formula & symmetry & system & method & result \\
\hline
Ba12Sr3CaTi16O48 & I4mm & - & r²SCANh & theoretical energy gap including spin-orbit interaction 3.11 eV; D$_{calc}$ 5.73 g/cm3; energy above the lowest-energy combination of other phases 11 meV per atom \\
rhombohedral Rb$_2$TiTeO$_6$ & R3 & - & HSE06 & theoretical E$_g$^dir 4.00 eV; theoretical energy gap including spin-orbit interaction 4.00 eV; D$_{calc}$ 4.59 g/cm3; energy above the lowest-energy combination of other phases 16 meV per atom \\
tetragonal Y$_4$As$_2$O & I4/mmm & (100) face & r²SCAN+rVV10 & specific surface energy 0.9 J/m² \\
orthorhombic Fe$_5$Pt & Cmmm & (010) face & r2SCAN & specific surface energy 2.5 J/m² \\
CaIrZn3 & P4/nmm & neutral Ca vacancy & r2SCAN & vacancy-induced Δμ$_{tot}$ 0.00 μB \\
tetragonal Nb$_8$Zn & I4/mmm & (301) face & r2SCAN & specific surface energy 2.2 J/m² \\
monoclinic LiAuI$_4$ & P2$_1$/c & - & the RPA on parting layers (on PBEsol's orbitals, with r²SCAN+rVV10's spacing and relaxation) & RPA interlayer binding energy 11.5 meV/Å² \\
AgBiO2 & P21/m & - & r²SCAN+D4 & lowest optical phonon frequency at Γ 59 1/cm; frequency of the highest optical mode at the Γ point (LO–TO splitting included) 633 1/cm; total (electronic + ionic) dielectric constant normal to the layers 19.65 \\